First-principles data

Hf3Fe in Immm | r²SCAN | ρλ product along the least favorable axis: 33.1 ×10⁻¹⁶ Ω m²
ErOF in R-3m | r²SCAN | d_NN(Er–O): 2.23 angstrom | d_NN(Er–F): 2.38 angstrom
SrCa5Bi6 in P2/m | r2SCAN+rVV10 | 4d-projected local density of states at the Fermi level per eV per strontium atom: 0.17 | 3d-projected local density of states at the Fermi level per eV per calcium atom: 0.13 | 6s-projected local density of states at the Fermi level per eV per bismuth atom: 0.010 | 6p-projected local density of states at the Fermi level per eV per bismuth atom: 0.36
Ca2Ir3GaGe4 in P-4m2 | r²SCAN | density of states at the Fermi energy: 0.52 per eV per atom
Sc4Pd2Cu3 in C2/m | r²SCAN | 3d-projected local density of states at the Fermi level per eV per scandium atom: 0.70 | 4d-projected local density of states at the Fermi level per eV per palladium atom: 0.16 | 3d-projected local density of states at the Fermi level per eV per copper atom: 0.083
Pt7Sn3 in C2/m | r²SCAN | ⟨V_Bader⟩(Pt): 18.1 Å3 | ⟨V_Bader⟩(Sn): 14.2 Å3
Rb2LaPaSe4 in P2/m | r2SCAN+rVV10 | free-carrier plasma frequency: 0.72 eV | rms band velocity at the Fermi level: 1.33 ×10⁵ m/s | figure of merit ρ_0λ: 149 ×10⁻¹⁶ Ω m² | smallest intraband plasma frequency: 0.35 eV | ħω_p (max): 0.87 eV | product of bulk resistivity and mean free path (ρ_0λ) along the optimal axis: 106 ×10⁻¹⁶ Ω m²
Pu2O2Se in P-3m1 | r²SCAN | absolute value of the spin moment μ_S at the Pu site (SOC included): 4.18 μB | net μ_spin (SOC): 9.69 μB per formula unit
EuAt2·2H2O in C2/c | r²SCAN | net magnetic moment μ: 0.78 μB/atom
Mn6Ni16P7 in Fm-3m | r²SCAN | fractional change in magnetic moment per fractional change in volume: 0.61 | bulk modulus of elasticity: 195 GPa
SrMg6Ag4 in P-6m2 | r²SCAN (remark: metallic, and in good metals electrons carry most of the heat) | bulk/shear modulus ratio: 3.11 | longitudinal elastic wave velocity (v_l): 3.96 km/s | shear wave velocity: 1.88 km/s | average speed of sound: 2.11 km/s | Debye temperature θ_D: 224 K | κ_L,min: 0.54 W/m-K
HgGeS in P3m1 | r2SCAN+rVV10 | principal component of the electric field gradient at the germanium site: -9.37 ×10²¹ V/m² | EFG asymmetry parameter η at the Ge site: 0.00 | Ge quadrupolar coupling constant C_Q (absolute value): 44.4 MHz | max. NQR freq. (Ge): 7.40 MHz | principal component of the electric field gradient at the sulfur site: -2.39 ×10²¹ V/m² | EFG asymmetry parameter η at the S site: 0.00